Simulation summary

Crystal; Symmetry; System; Method; Remark; Isotropic component of the ⁹¹Zr hyperfine tensor [MHz]
monoclinic ZrO2; P21/c; C on O's site next to N on O's site, charge +2, spin 1/2, on the O site with 3 Zr at a mean 2.09 Å and the O site with 3 Zr at a mean 2.09 Å, about C1 symmetry, nucleus: Zr with 5 O at 2.06 to 2.18 Å, 1 N at 2.28 Å and 1 C at 2.29 Å, 2.29 Å from the atom with the most spin; PBEsol on HSE06 geometries; "hardly checked against measurements for such a metal; much of the isotropic part may be the PAW potential's error; the isotropic part is numerically unsure by about 3 MHz; the orbital term is left out, and may be large; the isotropic part lacks core polarization"; 19.6